monoclinic HfO2 [P21/c], Ba on Hf's site next to Ba on Hf's site, charge -1, spin 1/2, about C1 symmetry, nucleus: Hf with 7 O at 2.01 to 2.28 Å, 2.01 Å from the atom with the most spin
functional: DD-PBE0 on HSE06 geometries
remark: this charge is never the stable one; the isotropic part lacks core polarization
isotropic ¹⁷⁷Hf hyperfine coupling a: -25.3 MHz
axial ¹⁷⁷Hf hyperfine coupling b (A∥ = a + 2b): -0.68 MHz